Computed values

F on O's site in amorphous Ga-Zn oxide (Ga:Zn = 1:1), at an O site originally bonded to Ga at 1.79 Å, Zn at 1.90 Å, Zn at 1.95 Å by HISS (remark: a learned potential made the glass; not checked against measurements; one site in one model) -> reaction energy ΔE for V_O (charge 0) + ½F₂ → filled site (charge +1) with EF at the conduction band minimum (negative if favourable) -3.89 eV, reaction energy ΔE for V_O (charge +2) + ½F₂ → filled site (charge +1) with EF at the conduction band minimum (negative if favourable) -6.37 eV
In-doped wurtzite GaN with In on 50% of cation sites, zero stress, one Ga₂₄In₂₄N₄₈ special quasirandom structure (SQS), single-domain by HSE06 hybrid DFT (remark: not checked against measurements) -> elastic tensor component C11 286 GPa, elastic tensor component C12 121 GPa, elastic tensor component C13 97 GPa, elastic tensor component C33 301 GPa, elastic tensor component C44 73 GPa
Sr-doped wurtzite ZnO with Sr on 16.7% of cation sites, zero pressure, single Zn₄₀Sr₈O₄₈ SQS realization, uniform (no nucleation or domain walls) switching through the layered hexagonal structure by DFT (PBEsol) (remark: the same calculation in r2SCAN+rVV10 missed its lab check; real films switch at far lower fields) -> intrinsic coercive field from the maximum slope of the switching path, forward 18.5 MV/cm, intrinsic coercive field from the maximum slope of the switching path, backward 17.8 MV/cm
reaction of adsorbed Al(CH₃)₂ with adsorbed RhCl₃ to form adsorbed Al(CH₃)₂Cl and RhCl₂ on Rh(111) by rev-vdW-DF2 (remark: this method missed its lab check; close to its periodic image, so may depend on the cell's size; only an estimate, as no saddle converged) -> transition-state energy relative to the separately adsorbed reactants 0.03 eV
gas-phase ion-pair formation e⁻ + PH(NMe2) → PH⁻ + NMe2⁺ + e⁻ by ωB97M-V//ωB97X-D3(BJ) (remark: not checked against measurements; a ground state's spin is unsure; the ion is taken intact, though it has a lower isomer) -> thermochemical onset at 0 K 10.79 eV
a single Hf adatom on bare TiN(100) by RPBE (remark: the same calculation in r2SCAN+rVV10 missed its lab check on metal adatoms; the program warned about an electronic state) -> adatom binding energy relative to the free atom (negative = bound) -3.008 eV
Q³ α-cristobalite SiO₂(101) surface (4.9 SiOH nm⁻²), band of the O-H stretch of hydrogen-bonded OH bonded to Hf and Si (one mode per cell) at the reacting site before the step O-HfCl3* + NH3 → O-HfCl2(NH2)* + HCl (earlier: HfCl4 binds at O-H and loses Cl as HCl), cell area 1.6 nm² by r²SCAN+rVV10 -> ⟨d⟩ of the stretching bonds 0.978 Å, Cartesian interatomic force constant along the bond 42.9 eV/Å², d(H···O) 2.15 Å
boundary of a (31-44) twin in WC (structure type WC) by r2SCAN meta-GGA -> largest interstitial site radius, taken to the nearest atomic centre rather than the atom's surface 2.02 Å
amorphous InGaZnO4, Ga atom (neighbours O at 1.83, 1.85, 1.86 and 1.88 Å; nearest metal Zn at 2.83 Å; 2.54 Å from the defect) at interstitial H (charge 0; as H on metal; nearest metals Zn at 1.8 Å, Ga at 2.5 Å, Ga at 2.6 Å, Ga at 2.8 Å and Zn at 2.9 Å) by HSE06 on r²SCAN geometries (remark: a learned potential made the glass; the structure isn't a minimum in HSE06; this method's Ga and In couplings were 30 to 70% too small in two measured radicals; the isotropic part lacks core polarization; this form is never the stable one in HSE06) -> ⁶⁹Ga isotropic HFC constant -34.3 MHz, ⁶⁹Ga principal hyperfine coupling (smallest in magnitude) -33.5 MHz, intermediate-magnitude ⁶⁹Ga A-tensor principal component -34.1 MHz, largest-magnitude principal component of the gallium-69 hyperfine interaction -35.4 MHz
a-InGaZnO (In:Ga:Zn = 5:1:3), In atom (bonded to 6 O at 2.04 to 2.30 Å), quenched, defect-free, sample ID 2 by LAK on r²SCAN geometries (remark: such values missed their lab check, which had only other elements; a learned potential made the glass) -> C_Q(¹¹⁵In) -209 MHz
monoclinic gallia, Li interstitial by DD-RSH-CAM -> nearest-neighbour distance dNN of Li (neighbour: O), charge +1 1.73 Å
one Ta adatom on free-standing monolayer h-BN with a four-atom hole (one N and its three neighbours) whose 6 rim atoms are replaced by O by RPBE on r²SCAN+rVV10 geometries (remark: the same calculation in r2SCAN+rVV10 missed its lab check) -> E_ads at the most favorable site, referenced to the isolated atom, positive for binding 0.28 eV, transition-state energy for penetration relative to the free atom 0.64 eV, energy at the most stable site relative to an adatom on the pristine sheet -0.18 eV, energy at the top of the pass-through path measured from the adatom state on the pristine monolayer 0.74 eV
polar orthorhombic (Pca21) ZrO2 with Mn on 3.12% of the cation sites and compensating vacancies on 1.56% of the O sites, stress-free, one quasi-random Zr31MnO63 cell, uniform polarization reversal with oxygen crossing the cation planes, through Pbcm by r²SCAN+rVV10 (remark: this method missed its lab check; real films switch at far lower fields) -> intrinsic coercive field from the maximum slope of the switching path, forward 13.7 MV/cm, intrinsic coercive field from the maximum slope of the switching path, backward 13.7 MV/cm
gaseous TeOF2, name: difluorooxotellurium by ωB97M-V//ωB97X-D3(BJ) (remark: not checked against measurements) -> IP_vert 11.47 eV, adiabatic ionization energy 11.00 eV, VEA 0.60 eV, anion VDE 3.59 eV
gas-phase dissociative ionization e⁻ + ZnMe(OSiMe3) → Zn(OSiMe3)⁺ (rearranged) + CH3 + 2 e⁻ by r²SCAN-D4//ωB97X-D3(BJ) (remark: not checked against measurements) -> thermochemical onset at 0 K 9.20 eV
gas-phase oxidative addition WCp2 + HCl → WHCp2Cl by r²SCAN-D4//ωB97X-D3(BJ) (remark: the same calculation in ωB97M-V missed its lab check on activation energies; strong spin-orbit coupling is left out) -> 298 K activation enthalpy for the singlet channel measured from the separated-reactant asymptote 22.2 kJ/mol
the reaction CHCCHCC* → CHCCH* + C2* on Mo(110) by harmonic transition-state theory on rev-vdW-DF2 (remark: this method missed its lab check on barriers; the barrier may be too low, as DFT didn't follow the whole path) -> log10 kf(200 °C) in s⁻¹ 3.7, log10 kf(300 °C) in s⁻¹ 5.3, log10 kf(400 °C) in s⁻¹ 6.5, base-10 logarithm of the per-site reverse rate constant in s⁻¹ at 300 °C and unit coverages 0.9
the gas-phase reaction Mo(CO)5 + SiH3NHSiH3 → MoH(N(SiH3)2)(CO)5, second reactant: a molecular model of an imide bridge; surface modeled: silicon nitride by r²SCAN-D4//ωB97X-D3(BJ) (remark: not checked against measurements) -> 298 K activation enthalpy for the singlet channel measured from the separated-reactant asymptote 78.2 kJ/mol
Pca2_1 ZrO₂ (001) slab in vacuum (6 cation layers), polar axis c, with 2 × (O added as a peroxide) on each face per 27 Å² cell, faces named by its polarization as cut by r²SCAN+rVV10 (remark: not checked against measurements) -> relative energy of the parent bulk polymorph, referenced to bulk monoclinic P21/c 34.8 meV per cation
atomic Si adsorbed on Ni/Si-terminated NiSi(111) precovered with 2.6 Si per nm², surface cell area 1.54 nm² by r²SCAN+rVV10//rev-vdW-DF2 (remark: the same calculation in rev-vdW-DF2 missed its lab check on clean surfaces) -> formation energy referenced to gas-phase SiH₄ and H₂ 0.35 eV
gaseous ZrCp2Cl2, name: dichlorobis(cyclopentadienyl)zirconium by PBE0-D3(BJ)//ωB97X-D3(BJ) (remark: not checked against measurements) -> IP_vert 8.43 eV, adiabatic ionization energy 8.19 eV, VEA 0.48 eV, electron affinity (adiabatic) 0.92 eV, anion VDE 1.16 eV
wurtzite AlN co-doped with Zn (25% of cation sites) and Zr (25% of cation sites), unstressed, disorder represented by a single Al₂₄Zn₁₂Zr₁₂N₄₈ quasirandom cell by r2SCAN meta-GGA -> ε11^S (static, ⊥ c) 11.19, clamped static relative permittivity along the c axis 18.51
ZrO₂:Ba (Pca2₁, 3.12% cation-site substitution, 1.56% of O sites vacant for charge balance), (001)-oriented film, ε = +2% (biaxial), one Zr₃₁BaO₆₃ special quasirandom structure, monodomain, x1 along the long cell axis, x3 along P referenced to fluorite by r2SCAN meta-GGA (remark: not checked against measurements) -> elastic tensor component C44 75 GPa, elastic tensor component C55 50 GPa, elastic tensor component C66 82 GPa
P42/nmc tetragonal Hf₀.₅Zr₀.₅O₂, Be on 9.38% of cation sites, compensating O vacancies on 4.69% of O sites, unstressed, disorder represented by a single Zr₁₅Hf₁₄Be₃O₆₁ quasirandom cell by DFT (PBEsol) (remark: not checked against measurements) -> short lattice constant of the pseudocubic cell 5.038 Å, intermediate pseudocubic lattice parameter 5.050 Å, largest pseudocubic lattice parameter 5.151 Å
Ti₂AlC (space group P6₃/mmc) by r2SCAN meta-GGA -> formation energy from the elements -0.8 eV atom⁻¹
amorphous Si₃N₄ surface with 4.3 NH₂ nm⁻² and 4.3 NH nm⁻², reaction [C2H3O2]* + WF6 → F* + [C2H3O2]WF5 at a full inhibitor layer of acetic acid (bound by AcOH + NH2* → C2H3O2* + NH3; 4.3 per nm²), 1.16 nm² supercell by optB88-vdW//r²SCAN+rVV10 (remark: not checked against measurements; its edge-sharing tetrahedra may be unusually reactive; one patch of a glass that a learned potential made; the by-product is still bonded; the slab has a lower form) -> energy of the intermediate complex still containing the by-product with respect to the isolated reactants 0.75 eV
initially bare Ru(0001), after adsorbing 7.9 Br per nm², 0.76 nm² cell by r²SCAN+rVV10 (remark: from a provisional projection) -> mean ICOHP for Br-Ru pairs where the added Br binds to 2 Ru -2.01 eV, ICOBI bond index of the Br–Ru bonds, averaged over added Br with Ru coordination number 2 0.33
bare wurtzite ZnO(10-10) surface, C atom (in C4H12HfN2; bonded to 3 H and N; C-N 1.46 Å) of the adsorbed product of the step Hf(NMe2)3* → Hf(NMe2)2* + NMe2* (earlier: Hf(NMe2)4 dissociates at its bond to NMe2), adsorbed at an areal density of 0.75/nm² by r²SCAN+rVV10 (remark: the product may have lower forms) -> bonded C–H distance 1.10 Å, height above the topmost non-hydrogen atom of the adsorbate-free surface 2.7 Å
Zn(C₂H₅)(hfac)/Cu(111), hfac: hexafluoroacetylacetonate by rev-vdW-DF2 -> change in zero-point energy upon adsorption -0.04 eV, net QTAIM charge on the adsorbate -0.24 e, ΔΦ_ads at an area of 1.41 nm² per adsorbate 0.12 eV, harmonic ν_max of the adsorbate 3134 cm⁻¹
F-covered CoSi₂(111) surface with Si termination (atomic F adlayer), surface cell area 1.12 nm² by r²SCAN+rVV10//rev-vdW-DF2 (remark: not checked against measurements; lies above a mixture of thinner and denser layers in rev-vdW-DF2) -> mean reaction energy per adsorbate for forming the adlayer from F₂(g), at 3.6 nm⁻² -4.12 eV, mean reaction energy per adsorbate for forming the adlayer from F₂(g), at 5.4 nm⁻² -4.16 eV
hydroxyl-covered monoclinic HfO₂(-111) with OH densities of 2.3 nm⁻² (terminal) and 2.3 nm⁻² (bridging), Hf atom (in C4H13HfN2; bonded to H and 2 N, and to 2 O of the surface) of the adsorbed product of the step O-Hf(NMe2)3* → O-HfH(NMe2)2* + MeN=CH2 (earlier: Hf(NMe2)4 binds at O-H and loses NMe2 as HNMe2), adsorbed at an areal density of 0.76/nm² by PBEsol ΔSCF on r²SCAN+rVV10 geometries (remark: its lab check passed, but had no case like this; its calibration, in a metal, may not carry over; the product may have lower forms; less sure for a transition metal in a compound) -> binding energy Eb of the hafnium 4f7/2 level with respect to the vacuum level of the surface without adsorbates (calibrated to one measured line) 20.26 eV
heavily doped InGaZnO₄ (R3m) in which 3.1×10²¹ sulfur atoms per cm³ replace 6.25% of the oxygen atoms, crystal with Ga and Zn in separate layers, periodic array of neutral dopants, site beside 1 Ga and 3 Zn, at the undoped r2SCAN lattice, site symmetry 3m, no spin-orbit coupling by TASK on r²SCAN geometries (remark: not checked against measurements; another form is close in energy, and other methods may prefer it) -> energy of the lowest VBM-derived level in the doped crystal relative to the undoped VBM -0.546 eV, weight of the lowest split VBM level in the spectral function 15 %, doping-induced shift of the second-lowest sublevel of the split valence band edge 0.364 eV, spectral weight (SW) of the second lowest of the levels split from the top of the valence band 64 %